At the PBEsol level, Ag substituting for Ni in BaNi2Al9 (P6/mmm) (1 in 4) shows a substitution energy E_sub of 2.52 eV.